Simulation summary

| Compound | Space group | System | Theory | Remark | Result | experiment |
|---|---|---|---|---|---|---|
| orthorhombic AlIn | Cmcm, No. 63 | - | GGA-PBEsol | doubtful | DOS near E$_F$ (about ±0.2 eV) 0.396 states/eV per atom | - |
| monoclinic Ag$_5$YBa$_2$S$_6$ | C2/m, No. 12 | -0.5% biaxial strain in the (010) plane | PET-MAD-S 1.6 (machine-learned potential) | - | mean atomic volume 23.2 Å3/atom | - |
| orthorhombic Au$_3$SF$_2$ | Immm, No. 71 | - | rVV10 | - | lowest q = 0 optical phonon frequency ν$_{opt}$ (minus sign if imaginary) -85.05 cm-1 | - |
| Nb2MoPt | Fm-3m | - | AM05 | - | mean atomic volume 16.3 Å3/atom | - |
| orthorhombic CaSrBa$_2$Se$_4$ | Cmmm, No. 65 | - | HSE | - | heat of formation -2.20 eV/atom | - |
| Ge5SSe3Te | R3m | +1% biaxial strain in the (0001) plane, other dimensions held | GGA-PBEsol | - | E$_{strain}$ 1.936 meV per atom; mean in-plane stress σ$_∥$ (positive = tensile) 1.369 GPa | - |
| triclinic GaRb$_2$CsF$_6$ | P-1, No. 2 | - | GGA-PBEsol | - | Cs–neighbour distance averaged over the 6 closest atoms 2.857 Å | - |
| FeIr4 | R-3m | - | HSE | - | theoretical energy gap 0.00 eV | - |
| monoclinic CdRuCaH$_6$ | Cm, No. 8 | on the lattice of BaRuCdH6 | GGA-PBEsol | without LO-TO splitting | highest-frequency Γ mode without LO–TO splitting 1839 cm-1 | - |
| 1T-tantalum(IV) selenide | - | - | r²SCAN+D3(BJ) | - | DOS near E$_F$ (about ±0.2 eV) 0.511 states/eV per atom; average electron speed at the Fermi level 5.283 10⁵ m/s | - |
| trigonal TiZrNb$_2$N$_4$ | P3m1, No. 156 | - | HSE | - | DOS near E$_F$ (about ±0.2 eV) 0.222 states/eV per atom | - |
| ZnAl2Se2S2 | P2 | - | GGA-PBEsol | - | ε$_∞$ (isotropic average) 6.036; direction-averaged n(0) 2.457 | - |
| rhombohedral Cu$_3$Pd$_2$NiP$_6$ | R-3, No. 148 | - | GGA-PBEsol | - | mean atomic volume 14.1 Å3/atom | - |
| orthorhombic Al$_3$Ga$_5$Sb$_4$As$_4$ | Amm2, No. 38 | - | GGA-PBEsol | - | heat of formation -0.21 eV/atom | - |
| orthorhombic Ir$_2$WNb | Pmmm, No. 47 | - | SevenNet-0 (machine-learned potential) | - | mean atomic volume 15.7 Å3/atom | - |
| Ag2SbAlS4 | No. 82 | - | HSE | - | mean atomic volume 24.4 Å3/atom | - |
| orthorhombic CuNCO | Cmcm, No. 63 | - | rev-vdW-DF2 | - | lowest q = 0 optical phonon frequency ν$_{opt}$ (minus sign if imaginary) -80.08 cm-1 | - |
| monoclinic Sr$_2$PN | Cm, No. 8 | - | r²SCAN+SOC | doubtful: the cell and its end members may not have kept one structure | ΔE$_{mix}$ vs. C2/m SrN and C2/m SrP 105.7 meV per atom | - |
| hexagonal burnt lime | P6$_3$/mmc, No. 194 | +1.5% biaxial strain in the (0001) plane, other dimensions held | r²SCAN+D4 | - | lowest q = 0 optical phonon frequency ν$_{opt}$ (minus sign if imaginary) 176.1 cm-1; ε$_∞$ (isotropic average) 3.583; direction-averaged n(0) 1.893; signed birefringence (n$_ε$ − n$_ω$) 0.021 | unstrained CaO (Fm-3m): electronic permittivity 3.4 (from n squared), refractive index 1.83 (at 589.3 nm, 293 K) |
| rhombohedral Al$_4$InN$_4$Sb | R3m, No. 160 | - | rev-vdW-DF2 | - | DOS near E$_F$ (about ±0.2 eV) 0.134 states/eV per atom | - |
| trigonal BaMg$_2$SbBi | P3m1, No. 156 | - | r²SCAN | - | mean atomic volume 33.4 Å3/atom | - |
| GeSi3C6 | Cm | at 15 GPa | GGA-PBEsol | - | lowest q = 0 optical phonon frequency ν$_{opt}$ (minus sign if imaginary) 149.1 cm-1 | - |
| TiRhCu2 | P4/nmm | - | optPBE-vdW | - | heat of formation -0.33 eV/atom | - |
| orthorhombic Zn$_2$CuLaGe | Fmm2, No. 42 | - | r²SCAN | - | mean atomic volume 18.8 Å3/atom | - |